Computed values

sodium lithium thallium bromide (NaLi2Tl2Br5) (Cm, No. 8) | HSE06 | calculated band gap Eg 4.00 eV
ScSnTe (P4/nmm) | PBEsol | lowest zone-center optical phonon frequency (negative if imaginary) 40.58 cm-1
TaIrRhZn intermetallic (I-4m2, No. 119), uniaxially strained by +0.75% along [001] | PET-OMat-S (machine-learned potential) | lowest zone-center optical phonon frequency (negative if imaginary) 120.3 cm-1
tin iodide (SnI2) (C2/m, No. 12) | rVV10 | volume per atom 39.3 Å3/atom
ZnTeO4 (P2/c), at 8 GPa | r2SCAN | lowest zone-center optical phonon frequency (negative if imaginary) 136.5 cm-1
wurtzite CdTe, +0.75% (11-20) biaxial strain | PBEsol | E_strain 0.726 meV atom⁻¹ | average in-plane stress (σxx + σyy)/2 (tensile > 0) 0.466 GPa
ZrTaGe2Si2 (C2/m, No. 12) | PBEsol | bulk modulus B0 137 GPa
IrIn6 intermetallic (P4/mmm, No. 123), -1.5% (110) biaxial strain | PET-MAD-S 1.6 (machine-learned potential) | E_strain 2.441 meV atom⁻¹ | average in-plane stress (σxx + σyy)/2 (tensile > 0) -1.095 GPa